crystal & symmetry & system & functional & remark & result \\
\hline
rhombohedral ordered Rb$_{0.75}$Li$_{0.25}$F & No. 167 & - & r2SCAN+rVV10 & - & G 16 GPa; Young's modulus 42 GPa \\
LiSiBO$_4$ & I$\bar{4}$ & temperature: 300 & Boltzmann equation in r2SCAN & - & mean κ$_{lat}$ at T = 300 K obtained by solving the phonon Boltzmann equation with r2SCAN force constants 28.02 W/(m·K); κ$_{lat}$ along the lowest-conductivity axis (T = 300 K, r²SCAN) 27.5 W/(m·K); ratio of κ$_L$ in the most conductive direction to that in the least conductive at 300 K (Boltzmann transport, r²SCAN) 1.03; r2SCAN BTE mode-averaged phonon linewidth normalized by frequency at 300 K 0.83 %; ratio of coherence conductivity κ$_c$ to total lattice thermal conductivity κ$_L$ at 300 K (BTE with the r2SCAN functional) 0.79 % \\
NiZn$_3$O$_4$ & Cmc2$_1$ & - & HSE06 hybrid DFT & - & IR intensity of the strongest mode (HSE06) 1252 km/mol per formula unit; total IR intensity per unit volume (HSE06) 41.97 km/mol per Å³; HSE06 IR intensity ratio I$_{max}$/ΣI 31 %; highest Γ-point phonon frequency without LO–TO splitting (HSE06) 576 cm^-1 \\
Ti$_2$HgO$_5$ & P$\bar{1}$ & - & r2SCANh & - & formation energy per atom -2.61 eV atom⁻¹ \\
ZrLa$_2$Se$_5$(001) surface & Pnma & - & r2SCAN+rVV10 & - & IP 5.88 eV \\
SnGaInCdP$_4$ & I$\bar{4}$ & - & ensemble Monte Carlo (on r2SCAN's valleys corrected by HSE06) & - & percentage fall in electron velocity from its maximum on doubling the field 28 %; peak electron drift velocity 2.25 10⁷ cm/s; field strength at which the electron drift velocity rises to 90% of its maximum 8.1 kV/cm; MC-simulated electron mobility μ$_n$ along the applied field 4400 cm² V⁻¹ s⁻¹; field E$_{peak}$ of maximum electron drift velocity 11 kV/cm; average carrier energy for electrons under a 100 kV/cm applied field 0.711 eV \\
tetragonal TiPbO$_3$ & P4mm & - & HSEsol & - & calculated energy gap 2.92 eV \\
FeNi$_2$F$_6$ & P4$_2$/mnm & - & r2SCAN+U & - & V/N 11.5 Å³/atom \\
Sn$_2$PbGeTe$_4$(101) surface & Cm & - & r2SCAN+rVV10 & - & surface formation energy 0.37 J m-2 \\
BeSiN2 & Pmc21 & - & HSE06 hybrid DFT & - & calculated energy gap 6.41 eV \\
Ga$_2$Cd$_3$Si$_2$As$_2$P$_2$S$_4$ & Pc & - & r2SCAN meta-GGA & - & V/N 22.9 Å³/atom \\
In$_2$ZnGeN$_4$ & Pc & temperature: 300, grain: 20 & Boltzmann equation in r2SCAN+rVV10 & - & mean κ$_{lat}$ at T = 300 K obtained by solving the phonon Boltzmann equation with r2SCAN force constants 36.50 W/(m·K); minimum over directions of the lattice thermal conductivity κ$_l$ at 300 K from r2SCAN Boltzmann transport 32.05 W/(m·K); ratio of κ$_L$ in the most conductive direction to that in the least conductive at 300 K (Boltzmann transport, r²SCAN) 1.28; r2SCAN BTE mode-averaged phonon linewidth normalized by frequency at 300 K 0.40 %; ratio of coherence conductivity κ$_c$ to total lattice thermal conductivity κ$_L$ at 300 K (BTE with the r2SCAN functional) 0.31 %; direction-averaged lattice thermal conductivity κ$_L$ for 20 nm grains at 300 K from dispersion-corrected r2SCAN 5.1 W/(m·K) \\
W$_2$LuCsO$_8$ & P$\bar{3}$m1 & - & r2SCAN meta-GGA & - & G 17 GPa; Young's modulus 41 GPa \\
Mo$_3$W$_3$Cs$_2$Se$_6$ & P$\bar{6}$ & temperature: 300 & HSE06 hybrid DFT & - & maximum directional lattice thermal conductivity κ$_{lat}$ at T = 300 K (BTE with HSE06 force constants) 6.19 W/(m·K); mean phonon thermal conductivity κ$_{ph}$ at 300 K for isotopically pure material (Boltzmann transport, HSE06) 2.44 W/(m·K); fraction of the scattering of heat-carrying phonons arising from four-phonon (4ph) processes in an HSE06 Boltzmann transport calculation at 300 K 16.9 %; Λ$_{50}$ at 300 K (phonon BTE, HSE06) 19.9 nm; lattice thermal conductivity κ$_a$ at 300 K (Boltzmann transport, HSE06 hybrid functional) 0.39 W/(m·K); κ$_{lat}$ along the b axis at 300 K from the phonon Boltzmann equation in HSE06 0.39 W/(m·K) \\
Al3Ti4Ta2NbO20 & Cm & - & r2SCAN meta-GGA & - & volumetric mass density 5.60 g/cc; atomisation energy per atom 6.83 eV atom⁻¹ \\
PdSiSe & Pca21 & - & r2SCAN+rVV10 & - & magnetization M 0.00 Bohr magnetons per atom \\
Ga$_4$Sb$_3$As(110) surface & I$\bar{4}$2m & - & r2SCAN+rVV10 & - & surface formation energy 0.71 J m-2 \\
ThTeS(10$\bar{1}$7) surface & R3m & - & r2SCAN+rVV10 & may be polar & surface formation energy 0.62 J m-2 \\
Ti$_2$BiAgO$_6$ & R3 & - & HSE06 hybrid DFT & - & calculated minimum direct band gap 3.68 eV \\
copper metaborate & P42/mnm, tetragonal & - & r2SCAN+U & - & K$_0$ 213 GPa \\
SnCoY & Pnma & - & r2SCAN meta-GGA & - & V/N 21.1 Å³/atom \\
MnNiMgF$_6$(031) surface & P2$_1$/c & - & r2SCAN+U & - & surface formation energy 0.70 J m-2 \\
CuBiOSe(102) surface & P4/nmm & - & r2SCAN+rVV10 & - & surface formation energy 0.66 J m-2 \\
Sc5Zr2TiN8 & I4/mmm & - & r2SCAN meta-GGA & - & G 181 GPa; Young's modulus 433 GPa \\